Computed values

PBEsol gives La2Mn2I (space group P-6m2) (+3% shear strain between [1-100] and [0001]) an average nearest-neighbor distance of 2.782 Å, a smallest first-neighbour distance of iodine of 3.362 Å and a longest I–X distance (X = first-shell neighbor) of 3.476 Å.
PBEsol gives MgTi4O8 (space group R-3m, no. 166) (+1.5% biaxial strain in the (0001) plane, other dimensions held) an average nearest-neighbor distance of 2.009 Å, a smallest first-neighbour distance of magnesium of 2.169 Å and a longest Mg–X distance (X = first-shell neighbor) of 2.169 Å.
r2SCAN predicts that YGa2BN4 (space group P3m1, no. 156) (on the lattice of ScGa2BN4) has an average nearest-neighbor distance of 1.799 Å and an average Y-site bond length (4 nearest neighbors) of 2.104 Å.
PBE gives a sheet of Mo3ReS8 (-1% biaxial strain in its plane) an average nearest-neighbor distance of 2.394 Å, a height difference Δz between the highest and lowest atoms of 3.161 Å, a smallest first-neighbour distance of sulfur of 2.366 Å and a longest S–X distance (X = first-shell neighbor) of 2.445 Å.
PBEsol predicts that Ta2Al3 (space group P4/m, no. 83) (on the lattice of Ta2Ga3) has an average nearest-neighbor distance of 2.706 Å and an average Al-site bond length (12 nearest neighbors) of 2.820 Å.
PBEsol gives Fe2Pd (space group P-3m1, no. 164) (on the lattice of Fe2Ni) an average nearest-neighbor distance of 2.362 Å and an average Pd-site bond length (12 nearest neighbors) of 2.549 Å.
LDA predicts that HfTi5N6 (space group C2/m, no. 12) (+1.6% biaxial strain in the (010) plane, other dimensions held) has an average nearest-neighbor distance of 2.101 Å, a smallest first-neighbour distance of hafnium of 2.174 Å and a longest Hf–X distance (X = first-shell neighbor) of 2.190 Å.
PBEsol predicts that a sheet of NbSSe (+3% uniaxial strain in its plane, at right angles to a shortest lattice vector) has an average nearest-neighbor distance of 2.501 Å, a height difference Δz between the highest and lowest atoms of 3.199 Å, a smallest first-neighbour distance of sulfur of 2.453 Å, a longest S–X distance (X = first-shell neighbor) of 2.473 Å and an in-plane lateral strain of -0.917 %.
PBE gives Ga3Sb3N4As2 (space group Cm, no. 8) (on the lattice of Ga3Al3N4As2) an average nearest-neighbor distance of 2.030 Å and a Sb-site bond distance averaged over the first neighbor shell of 2.183 Å.
PBE gives NiF2 (space group P42/mnm) (on the lattice of VF2) an average nearest-neighbor distance of 2.101 Å and an average Ni-site bond length (6 nearest neighbors) of 2.103 Å.
PBEsol gives ordered In1.5Ga0.5O3 (space group R3, no. 146) (-2.4% biaxial strain in the (0001) plane, other dimensions held) an average nearest-neighbor distance of 2.009 Å, a smallest first-neighbour distance of oxygen of 1.936 Å and a longest O–X distance (X = first-shell neighbor) of 2.229 Å.
PBEsol gives Sr4Bi3 (space group I-43d) (+2.4% uniaxial strain along [111], other dimensions held) an average nearest-neighbor distance of 3.382 Å, a smallest first-neighbour distance of strontium of 3.381 Å and a longest Sr–X distance (X = first-shell neighbor) of 3.884 Å.